First-principles data

AgMo₅ [C2/m]
functional: r2SCAN
DOS within ~0.2 eV of EF: 0.579 states/eV per atom

Zn₂CdSe₃ [Cc], (0 1 0) face, 12.3 Å thick layer
functional: mBEEF
calculated min. direct gap: 2.058 eV

Zn₂ZrY [P4/mmm], (1 1 0) face, 7.2 Å thick layer
functional: HISS
calculated energy band gap: 0.00 eV

Cu₂ScMg [Fm-3m], (1 1 0) face, 8.9 Å thick layer
functional: HSEsol
electron work function: 3.59 eV

Co₂WTi₃ [P4/mmm], (1 0 1) face, 11.5 Å thick layer
functional: r2SCAN
electron work function: 4.07 eV

Sc₂H₂ClBr₃ [P3m1], sulfur atom occupying a bromine lattice site (site 3 of 3), site fraction 1/12
functional: optB88-vdW
remark: doubtful: it includes the strain energy of another functional's geometry
ΔE_sub: 2.15 eV

V₂SeS₃H₂ [Pm]
functional: optB88-vdW
excess enthalpy over a mechanical mixture of R3m VSe₂H and R3m VS₂H: 1.282 meV per atom

Co₂SrPAs [I4mm]
functional: PBEsol
atomic volume: 16.6 A^3/atom

Ca5Sb3 [P63/mcm], Bi substituting for Sb, 1 in 12
functional: MS-PBEl
DOS within ~0.4 eV of EF: 0.267 states/eV per atom

ordered PbS₀.₃₇₅Se₀.₃₇₅Te₀.₂₅ [Pm], neutral lead-site vacancy (site 3 of 8), 32-atom cell, chemical potentials of the pure elements
functional: LDA
remark: doubtful: it includes the strain energy of another functional's geometry
ΔEf: 2.17 eV

Li2TlCl3, (010) film, about 8 Å thick (on the ordered crystal's own axes)
functional: HISS+SOC
calculated energy band gap: 4.22 eV

ordered WSe₀.₅Te₁.₅ [P2/m], two-dimensional structure, 4 layers thick
functional: TASK
calculated energy band gap: 1.17 eV

HfZrTa2Se8, neutral Se vacancy (next to 1 Ta and 2 Zr) in a sheet, 36-atom cell, from the pure elements
functional: MACE-MPA-0 (machine-learned potential)
remark: doubtful
ΔEf: 2.57 eV

Al₁₂Ru [Im-3], neutral antisite ruthenium on the aluminum sublattice, supercell size: 26 atoms
functional: r2SCAN
avg. 1NN radial relaxation around the defect (+ outward, − inward): -0.064 Å
greatest distance moved by any host atom: 0.233 Å

RuLaCa₂Sr [P4/mmm], neutral lanthanum-site vacancy, 30-atom cell, chemical potentials of the pure elements
functional: vdW-DF-cx
remark: doubtful: it includes the strain energy of another functional's geometry
ΔEf: 2.85 eV

Pd₃PtSr₂ [R-3m]
functional: r2SCAN
cell parameter a: 5.554 Å
c-axis length: 13.55 Å

laurionite-type HPbOI, antimony atom occupying a lead lattice site, Sb doping level: 25%
functional: PBEsol
total spin moment per cell: 0.997 μ_B
highest spin moment of any atom: 0.186 μ_B

Hf₂SrN₃ [C2/m], phosphorus atom occupying a nitrogen lattice site (4-fold site), site fraction 1/15
functional: r2SCAN
DOS within ~0.4 eV of EF: 0.261 states/eV per atom

Li₂TeCl₆ [P-31m], two-dimensional structure, 3 layers thick
functional: HSE06+D3
calculated min. direct gap: 3.660 eV

Pt3Sn4 [C2/m], (001) surface, 10.8 Å film
functional: r2SCAN
average nearest-neighbor distance: 2.677 Å
vertical distance between the film's topmost and bottommost nuclei: 8.791 Å
min. internuclear distance: 2.619 Å

CoPt3Cu4 [P-1]
functional: HSE06
total magnetic moment per atom: 0.30 μ_B/atom

AlFe₆Si₅ [Immm]
functional: r2SCAN
remark: doubtful: it includes the strain energy of another functional's geometry
enthalpy of formation: -0.31 eV/atom

ZnMg₂Si [Amm2], (0 1 0) face, 11.7 Å thick layer
functional: PBEsol
E_surf: 0.96 J/m2

GaZnNi₂Sc₄ [R-3m], lithium atom occupying a nickel lattice site, site fraction 1/8
functional: HSE12
DOS within ~0.4 eV of EF: 0.420 states/eV per atom

V₈N [P4₂/mnm], (1 0 0) face, 4.3 Å thick layer
functional: HSE06
remark: doubtful: it includes the strain energy of another functional's geometry
E_surf: 3.02 J/m2

AlIn₂P₃ [P3m1], tin atom occupying an indium lattice site (site 3 of 4), site fraction 1/16
functional: HSE06
calculated largest eigenvalue gap in the neighborhood of the Fermi level: 1.606 eV
calculated electronic gap between occupied and empty levels: 0.000 eV

TiTa₆C₇ [R-3m]
functional: MACE-MPA-0 (machine-learned potential)
bulk modulus: 359 GPa

TiSiC₂ [P3m1], boron atom occupying a silicon lattice site, site fraction 1/9
functional: LDA
remark: doubtful: it includes the strain energy of another functional's geometry
ΔE_sub: 2.99 eV

SnSrO₃ [Imma], barium atom occupying a strontium lattice site, Ba doping level: 25%
functional: PBEsol
energy at which optical absorption first reaches 10 per micrometre: 3.168 eV
reflectance R at λ = 589 nm: 16.36 %
refractive index at 589 nm: 2.357
imaginary refractive index (589 nm): 0.057
refractive index at 193 nm: 2.475
imaginary refractive index (193 nm): 0.808

GaCuV₂ [P2₁/m], (0 1 0) face, 7.8 Å thick layer
functional: r2SCAN
E_surf: 2.10 J/m2

Ag4AlGa [Pm]
functional: PET-MAD-S 1.6 (machine-learned potential)
atomic volume: 16.8 A^3/atom

AuF₂ [Cmce], two-dimensional structure, 4 layers thick
functional: PBEsol+D3
remark: doubtful: the k-mesh, or the interpolation on it, may be too coarse
DOS within ~0.2 eV of EF: 0.409 states/eV per atom